DFT results

1. monoclinic rubidium zirconium selenide Rb3ZrSe3 in C2/m: r²SCAN+rVV10 me* at 2° from [10−1] 0.40 m_0, me* at 7° from [101] 0.56 m_0, effective mass of electrons along the crystallographic b axis 0.58 m_0
2. monoclinic PdSO3 in P21/m: r²SCAN+rVV10 effective mass of electrons along the crystallographic a axis 1.6 m_0, me* (⊥ ab) 5.1 m_0, effective mass of electrons along the crystallographic b axis 5.3 m_0
3. monoclinic gold selenide Au2Se3 in C2/c: r²SCAN+rVV10 me* at 8° from [10−1] 0.53 m_0, effective mass of electrons along the crystallographic b axis 0.58 m_0, electron effective mass along a direction 25° from the reciprocal axis c* 0.95 m_0
4. triclinic K2ScHBr6 in P-1: r²SCAN+rVV10 electron effective mass along [011] 2.4 m_0, conduction-band effective mass 3° off the bc-plane normal 29 m_0